r2SCAN+rVV10 predicts that the reaction GeCl4(g) + H* → GeCl3* + HCl(g) (exchange with a surface group; the two bonds swap partners) at a surface Si atom on H-passivated Si(110) (1.25 nm² surface cell) (remark: not checked against measurements) has a binding energy of the reactant to the surface (negative if bound) of -0.33 eV, an energy of reaction ΔE_r (reactants and products both separated) of 0.05 eV, a reaction energy from isolated reactants to adsorbed products (before desorption) of -0.21 eV and a ΔE_des (gaseous product) of 0.26 eV.
HSE06-D3(BJ)//r2SCAN+rVV10 gives the etch step (*O)Si(OH)3 + HF(g) → *OH + SiF(OH)3(g) (HF breaking the last Si-O back bond; once the site has reacted with 1 H2O) on low-quartz SiO2 (0001) surface covered with geminal silanols at 9.7 OH groups per nm² (1.44 nm² supercell) (remark: not checked against measurements) an adsorption energy ΔE_ads of the unreacted species (more negative = more strongly bound) of -0.29 eV, an energy of reaction for infinitely separated reactants and products of 0.43 eV, a reaction energy from separated reactants to adsorbed products of -0.76 eV and an E_des of the gaseous product of 1.18 eV.
rev-vdW-DF2//r2SCAN+rVV10 gives the reaction Ge2H6(g) + H* → GeH3* + GeH4(g) (exchange with a surface group; the molecule's Ge atom gives one of its own H atoms to the leaving group, and takes the surface's) at a surface Ge atom on Ge(001)-2x1:H (surface cell area 2.56 nm²) (remark: not checked against measurements) an E_ads of the unreacted molecule (negative = bound) of -0.33 eV, an E_rxn (separated products vs. separated reactants) of -0.30 eV, a reaction energy from separated reactants to adsorbed products, before desorption of -0.50 eV and an energy required to desorb the gaseous product of 0.20 eV.
rev-vdW-DF2//r2SCAN+rVV10 predicts that the etch step (*Si)2(*SiF)GeF + HF(g) → (*Si)2GeF2 + *SiHF (HF breaking the Ge-Si dimer bond) on Si0.5Ge0.5(100)-(2×1) slab with every dimer atom bonded to a single F (four-coordinate germanium site, initial bond distances 1.74 Å to fluorine and 2.40, 2.41 and 2.46 Å to silicon, 1.22 nm² cell) (remark: not checked against measurements; one random arrangement of the alloy) has an adsorption energy E_ads prior to reaction, with negative values for exothermic adsorption of -0.35 eV and a reaction energy referenced to the separated reactants of -0.68 eV.
rev-vdW-DF2//r2SCAN+rVV10 gives the reaction SiH2Cl2(g) + H* → SiH2Cl* + HCl(g) (exchange with a surface group; the two bonds swap partners) at a surface Si atom on 4H-SiC(0001):H (surface cell area 0.98 nm²) (remark: not checked against measurements) an E_ads of the unreacted molecule (negative = bound) of -0.20 eV, an E_rxn (separated products vs. separated reactants) of 1.04 eV, a reaction energy from separated reactants to adsorbed products, before desorption of 0.83 eV and an energy required to desorb the gaseous product of 0.21 eV.